- Heusler Ru2MnSi (Fm-3m, No. 225): r2SCAN spin magnetic moment of Mn 3.29 Bohr magnetons
- hexagonal YAlO3: PBEsol E_f -3.32 eV/atom [experiment: YAlO3 (perovskite, Pnma): formation enthalpy = -1813.4 kJ/mol (298 K)]
- RuO2 (Pa-3): vdW-DF2 spin magnetic moment of Ru 0.00 Bohr magnetons
- Li2Pd3B (P4332): HSEsol E_f -0.52 eV/atom
- C15 NbCr2: PBE magnetic moment per atom 0.00 μB/atom
- Na3Sn2ClF6 (R-3c, No. 167): r2SCAN atomization energy per atom 3.92 eV/atom
- Ba6Ge25 (P4132, No. 213): r2SCAN+rVV10 E_f -0.34 eV/atom
- LuNi2B2C (I4/mmm): revPBE E_f -0.47 eV/atom